monoclinic Cu<sub>2</sub>SiS<sub>3</sub> (Cc, monoclinic) by MACE-MPA-0 (machine-learned potential) => mean atomic volume 17.8 Å3/atom
Hg<sub>3</sub>SSe<sub>2</sub> (Cmc2<sub>1</sub>, orthorhombic) by hybrid DFT (HSE06) => formation energy per atom -0.27 eV/atom
CuAgGeS<sub>3</sub> (P1, triclinic) by DFT (r2SCAN) => formation energy per atom -0.35 eV/atom
AuAl(010) slab (Pnma, orthorhombic), 8.8 Å slab by DFT (r2SCAN) => mean distance to the closest neighbouring atom 2.539 Å, separation of the film's two opposite outermost atomic planes 6.869 Å, minimum interatomic distance 2.503 Å
HfWRuC (P-6m2, hexagonal), Cr substituting for W, 1 in every 8 substituted by DFT (PBEsol) => density of states within about 0.4 eV of the Fermi energy 0.570 states/eV per atom
MgRh<sub>2</sub>Si (Fm-3m, cubic), neutral Si antisite on the Mg site, 32-atom host supercell, chemical potentials taken from the elemental phases by DFT (PBEsol) => defect formation energy 0.18 eV
Hf<sub>3</sub>S<sub>4</sub>Te<sub>2</sub> (P3m1, trigonal) by HSEsol => density of states within about 0.4 eV of the Fermi energy 0.153 states/eV per atom
Fe<sub>3</sub>Pd<sub>5</sub>(110) slab (P4/mmm, tetragonal), 7.6 Å slab by DFT (r2SCAN) => magnetic moment per atom 1.44 μB per atom
Y<sub>6</sub>In<sub>2</sub>C(111) slab (Fm-3m, cubic), 11.2 Å slab by HISS => calculated electronic band gap 0.00 eV
Ge<sub>3</sub>Sb<sub>2</sub>Se<sub>3</sub>Te<sub>3</sub> (Cm, monoclinic) by OFR2 => density of states within about 0.4 eV of the Fermi energy 0.240 states/eV per atom
GaAl<sub>2</sub>Te<sub>3</sub> (C2/m, monoclinic) by rVV10 => mean atomic volume 31.9 Å3/atom
Ca<sub>2</sub>MgAsSb (Cmc2<sub>1</sub>, orthorhombic), Sc substituting for Ca (9-fold site), 1 in every 12 substituted by DFT (r2SCAN) => substitutional energy 1.22 eV
PbZn2CdSSe3 (Pmm2) by hybrid DFT (HSE06) (remark: doubtful: the cell and its end members may not have kept one structure) => alloy formation enthalpy from the Pmm2 parent compounds PbCd<sub>3</sub>SSe<sub>3</sub> and PbZn<sub>3</sub>SSe<sub>3</sub> 11.57 meV per atom
pyrochlore indium disilicate by r²SCANh => calculated maximum bandgap in the neighbourhood of the Fermi energy 3.544 eV, calculated HOMO-LUMO energy gap ΔE<sub>HL</sub> 3.544 eV
ScMoC2 (P63/mmc), (11-20) surface, 4.7 Å film by r²SCAN+rVV10 => workfunction 3.93 eV
SrTaNO2 (I4cm), neutral N vacancy, 40-atom cell by DFT (r2SCAN) => largest atomic spin magnetic moment 0.026 μ_B
HfZr<sub>2</sub>S<sub>3</sub>Se<sub>3</sub>, isolated sheet by DFT (r2SCAN) (remark: doubtful) => IP 6.16 eV
HfSiO<sub>4</sub> (hafnium silicate) (I4<sub>1</sub>md, tetragonal) by r²SCAN+rVV10 (remark: doubtful: it includes the strain energy of another functional's geometry) => alloy formation enthalpy from the P42/mnm parent compounds HfO<sub>2</sub> and SiO<sub>2</sub> 174.8 meV per atom
VNiGa(110) slab (I4mm, tetragonal), 15.1 Å slab by DFT-LDA => workfunction 4.69 eV
Hf<sub>5</sub>Te<sub>8</sub> (C2/m, monoclinic), I substituting for Te (site 1 of 3), 1 in every 16 substituted by r²SCAN-L => density of states within about 0.4 eV of the Fermi energy 0.513 states/eV per atom
Au<sub>8</sub>AgZn<sub>6</sub>(10-11) slab (R-3, rhombohedral), 11.9 Å slab by DFT-LDA => density of states within about 0.2 eV of the Fermi energy 0.276 states/eV per atom
Y<sub>2</sub>Sc<sub>3</sub>(110) slab (I4/mmm, tetragonal), 4.8 Å slab by hybrid DFT (HSE06) => calculated electronic band gap 0.00 eV
NiCu<sub>2</sub>Al<sub>2</sub>(010) slab (Cm, monoclinic), 3.5 Å slab by HISS => workfunction 4.23 eV
Ga7BAs4Sb4 (Amm2), Zn substituting for Ga (site 3 of 5), 1 in 14 by r²SCAN+rVV10 (remark: doubtful: it includes the strain energy of another functional's geometry) => substitutional energy 0.35 eV